Relaxed structures from a DFT study of Ba on Al's site in GaAlAs2 (P-4m2)

They can include metastable forms and reference structures, such as a clean host or a free molecule. Learned potentials proposed many of the starting structures, and made any amorphous part.

A periodic cell (Al11As24BaGa12, charge -1), relaxed in r2SCAN:
48
Lattice="-4.0142 -8.0284 -5.6691 4.0142 -8.0284 5.6691 -8.0284 4.0142 5.6691" pbc="T T T"
Al -6.029 -6.015 -2.949
Al -1.99 -10.156 -2.811
Ba -1.853 -6.554 -2.386
As -2.037 -12.189 -1.496
As -6.036 -7.982 -1.45
As -5.983 -4.029 -1.517
As -1.972 -3.802 -1.274
As -2.027 -9.042 -0.672
Ga -7.974 -3.94 -0.105
Ga -0.043 -12.072 -0.041
Ga -8.057 -7.958 -0.039
Ga -4.019 -3.917 -0.015
Ga 0.02 -3.894 0.039
Ga -4.124 -8.088 0.098
As -7.837 -1.91 1.182
As -0.08 -14.048 1.313
As 0.007 -5.997 1.329
As -4.021 -5.974 1.37
As -8.045 -5.935 1.383
As -3.977 -1.943 1.431
As -4.137 -10.107 1.509
As 0.09 -10.146 1.495
As 0.049 -1.924 1.476
Al -1.985 -5.974 2.744
Al -6.005 -1.93 2.746
Al -2.012 -10.032 2.767
Al -6.035 -5.993 2.785
Al -1.976 -1.967 2.829
Al -6.12 -10.058 2.88
As -1.97 -7.974 4.116
As 1.994 -8.056 4.174
As -6.051 -7.993 4.198
As -6.051 -3.966 4.173
As -2.01 -3.991 4.193
As -6.056 0.048 4.215
As -6.07 -12.055 4.259
Ga -3.967 -7.961 5.532
Ga -0.003 -8.016 5.611
Ga 3.947 -8.004 5.648
Ga -4.025 -3.968 5.608
Ga -0.01 -4.025 5.646
Ga -7.937 -4.127 5.775
As -4.015 -5.99 7.008
As -4.039 -1.969 7.03
As -0.053 -6.027 7.052
Al -6.041 -2.088 8.433
Al -5.951 -6.054 8.518
Al -2.043 -5.985 8.461

A periodic cell (Al11As24BaGa12, charge +1), relaxed in r2SCAN with forces of up to 0.18 eV/Å left:
48
Lattice="-4.0142 -8.0284 -5.6691 4.0142 -8.0284 5.6691 -8.0284 4.0142 5.6691" pbc="T T T"
Al -6.003 -6.011 -2.934
Ba -1.959 -5.993 -1.806
As -6.021 -8.016 -1.482
As -6.026 -4.021 -1.471
As -2.008 -12.129 -1.42
As -2.014 -8.777 -1.085
As -2.005 -3.219 -1.058
Ga -8.031 -3.976 -0.045
Ga -4.128 -8.16 0.057
Ga -4.129 -3.864 0.059
As -7.978 -6.035 1.316
As -3.972 -6.018 1.328
As -0.035 -6.023 1.293
As -8.061 -2.001 1.349
As 0.039 -14.055 1.428
As -4.068 -10.124 1.478
As 0.022 -10.139 1.46
As -4.046 -1.904 1.484
As 0.044 -1.909 1.484
Al -9.95 -6.177 2.694
Al -6.092 -10.063 2.836
Al -2.01 -10.035 2.826
Al -6.01 -6.051 2.764
Al -1.991 -6.024 2.783
Al -6.105 -1.984 2.768
Al -1.991 -2 2.829
As -6.049 -12.06 4.224
As -6.025 -8.033 4.189
As -2.001 -8.016 4.182
As -6.037 -4.028 4.157
As -1.998 -4.017 4.181
As -6.058 0.02 4.194
As 2.006 -7.963 4.25
Ga -4.006 -8.071 5.603
Ga -0.031 -7.992 5.641
Ga -4.018 -4.01 5.576
Ga -0.027 -4.042 5.646
Ga -4.021 -0.006 5.58
Ga -8.013 -11.976 5.673
Ga -8.003 -8.111 5.653
Ga -7.936 -4.176 5.705
Ga -7.933 0.166 5.737
As -3.976 -6.014 6.975
As -4.026 -2.012 7.003
As -0.025 -6.018 7.074
Al -5.956 -5.878 8.341
Al -6.032 -2.014 8.392
Al -2.033 -6 8.465

A periodic cell (Al11As24BaGa12, charge +1, atomic moments summing to 1.1 μB), relaxed in r2SCAN:
48
Lattice="-4.0142 -8.0284 -5.6691 4.0142 -8.0284 5.6691 -8.0284 4.0142 5.6691" pbc="T T T"
Al -6.013 -6.04 -2.922
Al -2.047 -10.2 -2.821
As -5.994 -4.031 -1.496
As -2.059 -12.154 -1.386
As -6.076 -7.987 -1.422
As -2.044 -3.94 -1.365
As -2.121 -8.725 -0.881
Ga -8.033 -4.086 -0.166
Ga -0.047 -12.099 0.023
Ga -4.031 -3.985 -0.009
Ga -0.049 -3.938 -0.013
Ga 0.028 -8.114 0.145
Ga -4.208 -8.045 0.143
As -7.328 -1.942 0.834
As 0.004 -14.06 1.429
As -8.079 -5.973 1.429
As -4.058 -5.977 1.431
As -0.017 -5.98 1.361
As -3.9 -1.968 1.385
As 0.009 -1.973 1.446
As -4.118 -10.096 1.505
As 0.012 -10.127 1.497
Al -2.047 -10.016 2.82
Al 1.962 -6.059 2.8
Al -6.063 -5.999 2.827
Al -2.002 -5.938 2.764
Al -5.843 -1.956 2.806
Al 2.012 -10.063 2.877
Al -6.117 -10.038 2.868
Ba -9.375 -2.538 2.917
Al -1.965 -1.973 2.863
As -1.961 -7.938 4.119
As -6.107 -12.05 4.24
As -6.089 -8.004 4.229
As 1.996 -8.028 4.217
As -6.1 -3.979 4.219
As -2.052 -3.982 4.235
As -6.085 0.038 4.208
Ga -3.997 -7.867 5.49
Ga -0.006 -7.996 5.62
Ga -4.084 0.031 5.644
Ga 3.943 -7.996 5.687
Ga -4.063 -3.969 5.651
Ga -0.068 -4.026 5.682
As -4.058 -5.989 7.06
As -0.036 -6.026 7.084
As -4.068 -1.971 7.07
Al -2.045 -6.002 8.459

A periodic cell (Al11As24BaGa12, atomic moments summing to 0.5 μB), relaxed in r2SCAN:
48
Lattice="-4.0142 -8.0284 -5.6691 4.0142 -8.0284 5.6691 -8.0284 4.0142 5.6691" pbc="T T T"
Al -6.002 -6.021 -2.966
Ba -1.955 -6.021 -2.009
As -2.013 -12.114 -1.481
As -6.024 -8 -1.475
As -6.013 -4.044 -1.497
As -2.007 -8.76 -0.974
As -1.994 -3.278 -0.991
Ga -8.008 -3.979 -0.061
Ga -4.129 -8.133 0.075
Ga -4.118 -3.891 0.057
As -8.003 -6.011 1.339
As -0.014 -6.011 1.323
As -8.007 -1.999 1.31
As 0.011 -14.062 1.368
As -3.996 -6.011 1.353
As -4.08 -10.119 1.479
As 0.043 -10.149 1.459
As -4.035 -1.918 1.479
As 0.053 -1.894 1.485
Al -6.088 -10.074 2.849
Al -2.003 -10.043 2.811
Al -9.971 -6.107 2.768
Al -6.025 -6.04 2.78
Al -1.99 -6.012 2.777
Al -6.082 -1.974 2.768
Al -1.985 -1.991 2.827
As -6.052 -12.071 4.237
As -6.031 -8.033 4.196
As -1.989 -8.01 4.164
As 1.997 -7.964 4.181
As -6.044 -4.016 4.174
As -2.004 -4.013 4.19
As -6.06 0.022 4.206
Ga -8.04 -8.103 5.629
Ga -3.99 -8.065 5.591
Ga -0.003 -8.005 5.62
Ga 3.982 -7.976 5.64
Ga -4.023 -4.016 5.595
Ga -0.003 -4.035 5.63
Ga -4.024 0.005 5.602
Ga -7.931 -4.141 5.75
Ga -7.936 0.148 5.762
As -4.003 -6.033 6.993
As -4.021 -2.011 7.014
As -0.039 -6.023 7.059
Al -5.969 -5.933 8.417
Al -6.026 -2.007 8.417
Al -2.042 -6.004 8.459

A periodic cell (Al11As24BaGa12, atomic moments summing to 0.5 μB), relaxed in r2SCAN with forces of up to 0.21 eV/Å left:
48
Lattice="-4.0142 -8.0284 -5.6691 4.0142 -8.0284 5.6691 -8.0284 4.0142 5.6691" pbc="T T T"
Al -6.019 -6.026 -2.902
Al -2.063 -10.172 -2.761
As -5.989 -4.036 -1.503
As -2.077 -12.149 -1.377
As -6.09 -7.966 -1.385
As -2.047 -3.98 -1.352
As -2.14 -8.674 -0.852
Ga -8 -4.016 -0.149
Ga -0.083 -12.044 0.049
Ga -8.112 -7.942 0.019
Ga -4.038 -3.94 0.012
Ga -0.07 -3.908 0.024
Ga -0.001 -8.072 0.181
Ga -4.214 -7.998 0.177
As -7.338 -1.884 0.873
As -0.028 -14.031 1.414
As -0.029 -5.95 1.406
As -3.918 -1.936 1.432
As -0.001 -10.082 1.534
As -4.141 -10.043 1.544
As -8.098 -5.913 1.459
As -4.078 -5.932 1.465
As -0.001 -1.95 1.487
Al 1.947 -6.063 2.845
Al -2.02 -5.916 2.8
Al -5.881 -1.908 2.835
Al 1.993 -10.068 2.93
Al -6.134 -10.01 2.913
Al -2.064 -9.987 2.863
Al -6.084 -5.951 2.861
Ba -9.395 -2.603 2.855
Al -1.977 -1.951 2.903
As -2.008 -7.908 4.17
As -6.105 -12.024 4.276
As -6.118 -7.959 4.257
As 1.966 -8.037 4.252
As -2.065 -3.96 4.277
As -6.123 -3.934 4.256
As -6.092 0.075 4.253
Ga -4.047 -7.835 5.557
Ga -0.04 -7.966 5.662
Ga 3.93 -7.974 5.713
Ga -0.071 -3.978 5.719
Ga -4.085 -3.932 5.69
As -0.052 -5.991 7.107
As -4.079 -5.947 7.103
As -4.083 -1.93 7.104
Al -2.056 -5.968 8.496

A periodic cell (Al11As24BaGa12, atomic moments summing to 0.5 μB), relaxed in r2SCAN with forces of up to 0.22 eV/Å left:
48
Lattice="-4.0142 -8.0284 -5.6691 4.0142 -8.0284 5.6691 -8.0284 4.0142 5.6691" pbc="T T T"
Al -6.185 -6.093 -2.882
Ba -2.645 -5.481 -2.626
As -2.062 -12.019 -1.521
As -5.977 -4.078 -1.456
As -5.98 -8.05 -1.421
As -1.908 -8.135 -1.327
As -1.945 -3.261 -0.857
Ga -3.938 -8.118 0.004
Ga -7.997 -4.055 -0.004
Ga -4.082 -3.939 0.162
As -0.575 -14.167 0.958
As 0.01 -10.19 1.425
As -4.019 -10.102 1.427
As -7.995 -6.07 1.397
As -3.977 -6.065 1.404
As 0.021 -6.103 1.419
As -8.056 -2.082 1.4
As 0.073 -1.98 1.512
As -4.08 -1.942 1.536
Al -6.032 -10.093 2.813
Al -2.002 -10.096 2.817
Al -5.997 -6.073 2.813
Al -1.98 -6.056 2.824
Al -1.992 -2.014 2.838
Al -9.963 -5.97 2.857
Al -6.122 -2.025 2.861
As -6.005 -12.1 4.216
As -6.006 -8.089 4.212
As -2 -8.078 4.198
As 1.972 -8 4.17
As -6.013 -4.071 4.229
As -2.005 -4.041 4.213
As -6.033 -0.02 4.263
Ga -8.086 -8.058 5.511
Ga -0.013 -8.066 5.644
Ga -4.009 -4.069 5.634
Ga -0.006 -4.039 5.636
Ga -8.037 3.842 5.559
Ga -3.981 -8.151 5.651
Ga -7.972 -4.137 5.711
Ga -3.991 -0.044 5.65
Ga -7.909 -0.009 5.813
As -4.034 -6.095 7.035
As -0.125 -6.054 7.042
As -4.005 -2.06 7.055
Al -6.015 -5.954 8.442
Al -2.081 -6.069 8.492
Al -6.003 -1.981 8.467

A periodic cell (Al11As24BaGa12, charge -1), relaxed in r2SCAN with forces of up to 0.11 eV/Å left:
48
Lattice="-4.0142 -8.0284 -5.6691 4.0142 -8.0284 5.6691 -8.0284 4.0142 5.6691" pbc="T T T"
Al -6.016 -6.061 -2.943
Ba -1.981 -5.451 -2.401
As -2.01 -11.994 -1.477
As -5.956 -4.078 -1.495
As -5.982 -8.014 -1.429
As -1.946 -8.189 -1.246
As -1.983 -2.969 -0.681
Ga -7.967 -4.081 -0.081
Ga -3.982 -8.099 0.035
Ga 0.043 -8.111 0.073
Ga -4.077 -3.924 0.119
Ga 0.093 -3.882 0.143
As -7.869 -2.091 1.246
As -0.112 -14.101 1.266
As -7.991 -6.049 1.389
As -3.978 -6.034 1.404
As 0.027 -6.006 1.381
As -4.028 -10.086 1.461
As 0.046 -10.13 1.455
As -4.04 -1.922 1.544
As 0.12 -1.89 1.541
Al -6.036 -10.081 2.842
Al -1.981 -10.064 2.826
Al -5.995 -6.054 2.813
Al -1.961 -6.006 2.802
Al -6.057 -2.007 2.839
Al -1.956 -1.982 2.838
Al -9.934 -5.956 2.889
As -6.028 -12.093 4.229
As -6.012 -8.059 4.224
As -1.953 -8.018 4.177
As 1.998 -7.885 4.165
As -6.03 -4.048 4.233
As -1.989 -4.012 4.226
As -6.056 0.003 4.25
Ga -8.06 -8.085 5.621
Ga -3.947 -8.108 5.599
Ga -4.012 -4.058 5.634
Ga -3.992 -0.026 5.631
Ga 0.024 -8.024 5.657
Ga 0.018 -4.019 5.651
As -4.03 -6.089 7.047
As -3.999 -2.034 7.047
As -0.046 -6.024 7.073
Al -2.042 -6.04 8.477
Al -6.001 -5.889 8.508
Al -6.005 -1.907 8.456
Ga -4.048 -4.036 11.285

A periodic cell (Al11As24BaGa12, charge -1), relaxed in r2SCAN:
48
Lattice="-4.0142 -8.0284 -5.6691 4.0142 -8.0284 5.6691 -8.0284 4.0142 5.6691" pbc="T T T"
Al -6.022 -6.024 -2.973
Ba -2.008 -6.088 -2.145
As -2.021 -12.098 -1.528
As -6.024 -7.995 -1.471
As -5.996 -4.044 -1.508
As -1.98 -3.342 -0.948
As -1.985 -8.808 -0.832
Ga -0.046 -12.071 -0.058
Ga -7.991 -3.989 -0.077
Ga -4.106 -8.107 0.076
Ga -4.093 -3.911 0.06
As -0.057 -14.048 1.301
As -7.967 -1.997 1.277
As -8.018 -5.998 1.358
As -4.013 -6.005 1.377
As 0.008 -5.995 1.355
As -4.104 -10.11 1.477
As 0.076 -10.13 1.467
As -4.045 -1.922 1.476
As 0.07 -1.89 1.497
Al -2.001 -10.047 2.778
Al -9.981 -6.03 2.832
Al -6.032 -6.032 2.79
Al -1.99 -6.005 2.772
Al -6.071 -1.96 2.778
Al -1.986 -1.981 2.81
Al -6.093 -10.081 2.855
As -1.981 -8.012 4.145
As 2.004 -7.987 4.139
As -6.057 -12.076 4.242
As -6.039 -8.032 4.2
As -6.037 -4.004 4.184
As -2.003 -4.005 4.185
As -6.063 0.029 4.222
Ga -3.978 -8.052 5.577
Ga 0.017 -8.021 5.599
Ga 3.955 -8 5.629
Ga -4.013 -4.014 5.6
Ga 0.01 -4.026 5.616
Ga -4.024 0.015 5.611
Ga -7.922 -4.095 5.766
Ga -7.946 0.134 5.775
As -4.01 -6.037 7
As -0.049 -6.028 7.039
As -4.023 -2.008 7.017
Al -6.019 -2.012 8.437
Al -5.961 -6.009 8.474
Al -2.042 -6.007 8.455

A periodic cell (Al23As48BaGa24, charge -1), relaxed in r2SCAN with forces of up to 0.11 eV/Å left:
96
Lattice="8.0284 0 -11.3381 4.0142 12.0426 -5.6691 8.0284 4.0142 11.3381" pbc="T T T"
Al 10.072 10.038 -14.157
As 10.068 12.065 -12.77
As 10.057 8.029 -12.746
Ga 8.045 8.026 -11.325
Ga 12.057 7.995 -11.303
Ga 8.058 12.047 -11.333
Ga 11.983 11.939 -11.198
As 7.789 2.075 -10.114
As 8.052 6.028 -9.908
As 12.038 5.995 -9.896
As 8.017 10.037 -9.911
As 16.05 14.04 -9.941
As 11.963 9.934 -9.787
Al 6.053 6.022 -8.492
Al 10.042 6.048 -8.467
Al 6.021 10.05 -8.485
Al 14.07 10.005 -8.502
Al 14.061 14.031 -8.508
Al 9.973 9.978 -8.433
Ba 9.93 1.364 -8.168
As 6.049 4.008 -7.087
As 6.039 8.035 -7.077
As 14.061 8.012 -7.067
As 10.064 12.006 -7.109
As 14.074 12.025 -7.096
As 6.036 12.053 -7.065
As 10.067 4.151 -7.019
As 10.013 8.022 -7.025
Ga 8.076 4.074 -5.664
Ga 12.059 12.04 -5.684
Ga 16.081 12.035 -5.67
Ga 8.087 12.09 -5.672
Ga 4.058 3.991 -5.646
Ga 12.044 4.063 -5.647
Ga 8.02 8.032 -5.616
Ga 12.049 8.024 -5.647
Ga 4.041 8.053 -5.643
As 8.053 2.014 -4.268
As 12.03 10.05 -4.257
As 4.044 1.993 -4.224
As 4.024 6.017 -4.249
As 8.023 6.033 -4.201
As 12.073 6.04 -4.199
As 16.065 10.037 -4.24
As 4.053 10.077 -4.224
As 8.023 10.069 -4.222
As 12.129 14.03 -4.241
As 16.105 14.045 -4.245
Al 14.033 10.062 -2.863
Al 10.104 14.058 -2.874
Al 2.03 2.009 -2.816
Al 6.058 1.958 -2.839
Al 6.026 5.904 -2.835
Al 2.022 6.025 -2.83
Al 10.047 6.022 -2.816
Al 14.073 6.03 -2.809
Al 6.041 9.834 -2.78
Al 10.036 10.037 -2.821
Al 14.111 14.042 -2.825
As 14.023 3.974 -1.467
As 14.024 8.076 -1.464
As 6.06 3.943 -1.433
As 2.027 4.027 -1.42
As 10.047 4 -1.425
As 6.028 7.832 -1.394
As 10.032 8.03 -1.406
As 14.071 12.04 -1.414
As 10.053 12.052 -1.423
As 6.044 10.991 -0.658
Ga 16.026 8.087 -0.064
Ga 4.062 4.014 -0.019
Ga 8.05 3.987 0.007
Ga 12.05 4.01 -0.001
Ga 16.007 4.048 -0.044
Ga 8.037 7.999 0.039
Ga 12.045 8.031 0.004
Ga 12.059 12.039 0.004
Ga 8.126 11.942 0.117
As 4.185 2.047 1.337
As 8.009 5.984 1.441
As 11.968 6.018 1.42
As 12.078 10.031 1.437
As 12.047 14.041 1.433
As 8.151 9.944 1.559
Al 13.993 6.043 2.775
Al 10.018 14.017 2.807
Al 6.01 6.003 2.855
Al 10 5.997 2.852
Al 10.136 9.972 2.933
As 6.033 3.999 4.263
As 10.054 3.999 4.266
As 10.072 7.969 4.31
As 10.07 12.035 4.264
Ga 8.037 4.007 5.681
Ga 8.041 8.016 5.695
As 8.05 6.01 7.114

A periodic cell (Al23As48BaGa24, charge +1), relaxed in r2SCAN with forces of up to 0.11 eV/Å left:
96
Lattice="8.0284 0 -11.3381 4.0142 12.0426 -5.6691 8.0284 4.0142 11.3381" pbc="T T T"
Al 10.033 6.009 -14.155
Al 10.048 10.026 -14.161
As 10.03 8.026 -12.752
As 10.033 12.046 -12.765
Ga 8.023 0.046 -11.329
Ga 8.037 3.97 -11.305
Ga 12.024 8.009 -11.331
Ga 11.934 11.922 -11.233
As 8.053 2 -9.901
As 8.014 6.032 -9.94
As 12.07 5.999 -9.938
As 8.016 10.04 -9.909
As 16.031 14.051 -9.946
As 12.007 9.947 -9.807
Al 10.041 6.209 -8.626
Al 6.036 6.039 -8.493
Al 6.014 10.055 -8.49
Al 9.98 10.08 -8.457
Al 14.056 14.053 -8.481
Al 14.053 10.029 -8.443
Ba 10.029 2.014 -7.482
As 6.024 4.015 -7.103
As 6.017 8.041 -7.087
As 14.067 8.019 -7.052
As 6.026 12.048 -7.074
As 10.054 12.076 -7.078
As 14.062 12.053 -7.07
As 10.035 8.093 -7.035
As 10.045 4.786 -6.681
Ga 4.012 0.003 -5.66
Ga 8.004 8.056 -5.657
Ga 8.04 12.109 -5.66
Ga 12.052 12.055 -5.654
Ga 4.033 4 -5.646
Ga 7.922 4.155 -5.565
Ga 12.066 8.064 -5.638
Ga 16.068 12.045 -5.643
Ga 12.157 4.152 -5.549
As 8.073 2.013 -4.289
As 3.993 10.036 -4.276
As 8.057 10.064 -4.262
As 4.025 1.999 -4.233
As 4 6.02 -4.247
As 16.058 10.04 -4.228
As 12.046 10.058 -4.226
As 12.079 14.051 -4.233
As 16.071 14.053 -4.231
As 7.99 6.117 -4.133
As 12.093 6.12 -4.124
Al 6.041 2.004 -2.855
Al 6.022 9.853 -2.95
Al 2.018 2.008 -2.813
Al 5.962 5.981 -2.789
Al 10.04 6.035 -2.774
Al 14.115 6.05 -2.754
Al 10.037 10.029 -2.817
Al 14.054 10.045 -2.82
Al 14.07 14.055 -2.818
As 2.012 4.012 -1.404
As 6.041 3.981 -1.417
As 10.048 4.011 -1.402
As 14.045 4.001 -1.419
As 6.024 7.963 -1.374
As 10.05 8.044 -1.38
As 14.066 8.065 -1.386
As 10.035 12.048 -1.422
As 14.042 12.05 -1.417
As 6.02 11.29 -1.011
Ga 4.031 3.951 0.002
Ga 8.037 4.002 0.012
Ga 12.059 4.018 0.02
Ga 8.049 7.994 0.035
Ga 12.066 8.028 0.033
Ga 12.046 12.045 0.013
Ga 16.043 12.057 -0.005
Ga 8.134 11.913 0.116
As 4.006 2.012 1.439
As 8.028 5.999 1.447
As 12.021 6.021 1.442
As 12.056 10.042 1.44
As 12.038 14.05 1.428
As 8.075 9.944 1.544
Al 6.018 2.009 2.779
Al 14.071 6.02 2.774
Al 10.033 14.053 2.827
Al 6.019 6.031 2.851
Al 10.032 6.015 2.857
Al 10.099 10.006 2.909
As 6.024 4.013 4.247
As 10.022 12.05 4.247
As 10.038 4.014 4.263
As 10.055 8 4.291
Ga 8.034 4.014 5.683
Ga 8.048 8.028 5.708
Ga 12.031 12.041 5.66
As 8.043 6.016 7.109

A periodic cell (Al23As48BaGa24, atomic moments summing to 0.5 μB), relaxed in r2SCAN:
96
Lattice="8.0284 0 -11.3381 4.0142 12.0426 -5.6691 8.0284 4.0142 11.3381" pbc="T T T"
Al 10.055 10.031 -14.154
Al 10.036 6.017 -14.149
As 10.039 12.053 -12.76
As 10.034 8.031 -12.74
Ga 8.032 3.996 -11.309
Ga 8.025 8.039 -11.322
Ga 12.034 8.02 -11.312
Ga 11.953 11.931 -11.226
As 8.001 2.006 -9.944
As 8.033 6.032 -9.911
As 12.055 6.006 -9.919
As 8.018 10.05 -9.904
As 16.031 14.05 -9.936
As 11.989 9.963 -9.799
Al 10.046 6.202 -8.553
Al 6.04 6.038 -8.485
Al 14.049 10.03 -8.453
Al 6.017 10.052 -8.484
Al 9.982 10.093 -8.443
Ba 10.016 2.01 -7.614
As 6.03 4.012 -7.095
As 6.022 8.04 -7.073
As 6.027 12.047 -7.068
As 10.054 12.086 -7.077
As 14.062 12.051 -7.067
As 14.056 8.024 -7.049
As 10.024 8.131 -7.043
As 10.046 4.769 -6.639
Ga 4.017 0.009 -5.656
Ga 4.011 8.03 -5.659
Ga 8.051 12.096 -5.656
Ga 12.05 12.059 -5.652
Ga 4.039 3.997 -5.64
Ga 7.946 4.133 -5.562
Ga 8.019 8.049 -5.641
Ga 12.045 8.057 -5.637
Ga 16.069 12.047 -5.642
Ga 12.137 4.136 -5.548
As 8.064 2.01 -4.276
As 4.009 10.042 -4.258
As 4.029 2.001 -4.221
As 4.003 6.016 -4.238
As 16.056 10.043 -4.222
As 8.044 10.063 -4.245
As 12.037 10.06 -4.226
As 12.086 14.055 -4.227
As 16.078 14.057 -4.226
As 7.975 6.1 -4.134
As 12.099 6.108 -4.123
Al 6.024 9.871 -2.892
Al 2.02 2.01 -2.805
Al 6.047 2.009 -2.842
Al 10.039 2.011 -2.811
Al 5.967 5.974 -2.778
Al 10.035 6.038 -2.788
Al 10.031 10.039 -2.811
Al 14.043 10.057 -2.821
Al 14.076 14.059 -2.813
Al 14.105 6.063 -2.749
As 2.015 4.019 -1.399
As 6.042 3.98 -1.412
As 10.045 4.017 -1.402
As 14.039 4 -1.427
As 6.009 7.939 -1.382
As 10.041 8.044 -1.382
As 14.064 8.082 -1.386
As 10.034 12.056 -1.411
As 14.051 12.056 -1.404
As 6.024 11.283 -0.96
Ga 4.04 3.97 0.008
Ga 8.037 4.008 0.018
Ga 12.054 4.021 0.019
Ga 16.038 4.048 0.003
Ga 8.029 8.012 0.03
Ga 12.057 8.037 0.031
Ga 12.044 12.046 0.018
Ga 8.119 11.926 0.122
As 4.042 2.014 1.412
As 8.014 6.01 1.445
As 12.003 6.025 1.443
As 12.037 14.051 1.437
As 12.056 10.042 1.451
As 8.085 9.956 1.55
Al 6.027 2.012 2.787
Al 14.053 6.024 2.777
Al 10.022 14.047 2.828
Al 6.008 6.029 2.858
Al 10.014 6.018 2.857
Al 10.095 9.999 2.921
As 6.022 4.011 4.256
As 10.037 4.019 4.27
As 10.057 7.996 4.304
As 10.033 12.049 4.259
Ga 8.028 4.017 5.689
Ga 8.039 8.028 5.709
As 8.042 6.021 7.12

A periodic cell (Al23As48BaGa24, charge -1), relaxed in r2SCAN:
96
Lattice="8.0284 0 -11.3381 4.0142 12.0426 -5.6691 8.0284 4.0142 11.3381" pbc="T T T"
Al 10.06 10.042 -14.172
As 10.038 8.029 -12.76
As 10.063 12.054 -12.767
As 14.072 11.843 -12.661
Ga 8.042 8.024 -11.325
Ga 12.017 8.024 -11.299
Ga 12.078 11.973 -11.326
As 7.833 1.965 -10.086
As 8.054 6.017 -9.888
As 12.023 5.988 -9.906
As 12.034 10.016 -9.87
As 8.022 10.055 -9.924
As 16.041 14.032 -9.945
Al 6.038 6.023 -8.49
Al 10.046 6.205 -8.459
Al 14.056 10.03 -8.482
Al 10.028 10.148 -8.514
Ba 9.973 2.582 -8.095
As 6.043 3.992 -7.109
As 6.027 8.035 -7.085
As 14.038 8.027 -7.067
As 10.027 8.214 -7.079
As 6.028 12.038 -7.094
As 10.063 12.11 -7.108
As 14.06 12.053 -7.09
As 10.054 5.049 -6.341
Ga 4.034 0.007 -5.688
Ga 4.038 4.005 -5.666
Ga 4.017 8.035 -5.663
Ga 8.032 8.06 -5.651
Ga 8.062 12.048 -5.698
Ga 12.052 12.081 -5.673
Ga 16.067 12.051 -5.667
Ga 12.028 8.059 -5.641
Ga 7.957 4.124 -5.542
Ga 12.134 4.107 -5.539
As 8.049 2.003 -4.278
As 4.037 2.009 -4.247
As 3.994 6.024 -4.248
As 4.035 10.035 -4.243
As 16.049 10.048 -4.241
As 8.029 10.06 -4.241
As 12.033 10.085 -4.247
As 12.111 14.074 -4.234
As 16.089 14.066 -4.25
As 7.94 6.128 -4.128
As 12.151 6.118 -4.116
Al 6.05 2.042 -2.853
Al 10.078 14.042 -2.88
Al 2.032 2.008 -2.827
Al 10.038 2.014 -2.843
Al 5.952 6.071 -2.769
Al 10.042 6.052 -2.84
Al 6.03 9.99 -2.815
Al 18.054 10.023 -2.826
Al 10.029 10.052 -2.828
Al 14.033 10.081 -2.846
Al 14.099 14.065 -2.826
Al 14.133 6.078 -2.742
As 14.03 3.984 -1.466
As 2.017 4.01 -1.405
As 6.052 4.042 -1.449
As 10.035 4.03 -1.44
As 5.985 8.031 -1.361
As 10.021 8.049 -1.408
As 14.045 8.114 -1.408
As 10.032 12.054 -1.417
As 14.061 12.064 -1.404
Ga 4.07 3.966 -0.021
Ga 8.037 4.024 -0.003
Ga 12.042 4.025 -0.018
Ga 8.016 8.028 0.021
Ga 12.031 8.046 0.006
Ga 16.033 8.025 -0.008
Ga 8.026 11.967 0.025
Ga 12.036 12.043 -0.004
As 4.164 1.976 1.326
As 7.995 6.021 1.437
As 11.967 6.03 1.414
As 12.055 10.048 1.438
As 12.04 14.053 1.417
As 8.059 10.003 1.482
Al 9.993 6.027 2.841
Al 14.001 6.003 2.762
Al 10.013 14.031 2.799
Al 14.048 14.055 2.831
Al 5.992 6.022 2.851
Al 10.062 10.022 2.869
As 6.019 4.005 4.244
As 10.037 4.028 4.257
As 10.046 8.023 4.274
As 10.042 12.047 4.25
Ga 12.011 16.019 5.617
Ga 8.023 4.021 5.671
Ga 8.025 8.031 5.681
As 8.054 6.03 7.106

A periodic cell (Al11As24BaGa12, charge -1), relaxed in r2SCAN with forces of up to 0.11 eV/Å left:
48
Lattice="-4.0142 -8.0284 -5.6691 4.0142 -8.0284 5.6691 -8.0284 4.0142 5.6691" pbc="T T T"
Al -6.05 -6.068 -2.908
Al -2.073 -10.008 -2.736
As -6.027 -4.091 -1.52
As -2.123 -12.034 -1.426
As -6.097 -7.986 -1.37
As -2.175 -8.207 -1.184
As -2.118 -3.727 -1.226
Ga -8.036 -4.061 -0.118
Ga -0.142 -12.048 0.015
Ga -0.136 -8.058 0.09
Ga -4.151 -8.034 0.139
Ga -4.125 -3.929 0.06
Ga -0.093 -3.85 0.054
As -7.108 -1.964 0.695
As -0.123 -14.049 1.35
As -0.06 -5.93 1.36
As -0.072 -10.06 1.473
As -4.136 -10.048 1.522
As -8.12 -5.962 1.457
As -4.103 -5.957 1.458
As -3.932 -1.925 1.485
As 0.009 -1.89 1.481
Ba -9.429 -1.985 2.665
Al 1.899 -5.962 2.823
Al -2.034 -5.896 2.773
Al -5.919 -1.935 2.832
Al -6.14 -10.02 2.883
Al -2.082 -10.012 2.884
Al 1.907 -9.968 2.888
Al -6.106 -5.972 2.859
Al -1.968 -1.948 2.897
As -2.009 -7.889 4.133
As 1.921 -7.947 4.199
As -6.137 0.064 4.247
As -6.117 -12.04 4.252
As -6.133 -7.986 4.26
As -6.167 -3.955 4.255
As -2.088 -3.961 4.274
Ga 3.899 -7.969 5.646
Ga -4.024 -7.914 5.553
Ga -0.056 -7.979 5.655
Ga -4.133 -3.966 5.672
Ga -0.087 -3.993 5.712
Ga -4.117 0.052 5.686
As -4.127 -5.991 7.091
As -0.09 -6.007 7.106
As -4.113 -1.96 7.098
Al -2.102 -5.986 8.482
